Computed values

Crystal  System  Method  Remark  Result
(101) surface of α-cristobalite SiO2 with a single-silanol density of 4.9 nm⁻²  surface O atom (bonded to H and Si, and to Fe of the adsorbate; donating an H bond to O; 0.3 Å below the adsorbate-free surface's top heavy atom) beside the adsorbed product of the step Fe(CO)5 → Fe(CO)4* + CO, coverage 0.61 per nm²  r2SCAN ΔSCF on r2SCAN+rVV10 geometries  its lab check passed, but had no case like this; the product may have lower forms; less sure, as electrons probably drifted into a level that the hole pulls down  O 1s core ionization energy (relative to the vacuum level of the surface with no adsorbate, calibrated using one experimental peak) 539.04 eV; O 1s binding energy shift relative to the substrate peak 1.07 eV; final-state (screening) contribution to the O 1s binding energy shift from the substrate line 0.04 eV
surface-hydroxylated anatase TiO2(001) (4.7 OH_t/nm²)  surface O atom (bonded to H and 2 Ti, and to Ti of the adsorbate; donating an H bond to O; 1.2 Å below the adsorbate-free surface's top heavy atom) beside the adsorbed product of the step O-H* + Ti(OEt)4 → O-Ti(OEt)3* + EtOH, coverage 0.78 per nm²  HSE06 ΔSCF on r2SCAN+rVV10 geometries  its lab check passed, but had no case like this; the real surface's full reconstruction is left out; the product may have lower forms  O 1s core ionization energy (relative to the vacuum level of the surface with no adsorbate, calibrated using one experimental peak) 537.16 eV; O 1s binding energy shift relative to the substrate peak 1.40 eV